Calculated properties

Task: estimate the TM result for Ca3AsClBr2 (#123).
Answer: formation energy -2.00 eV per atom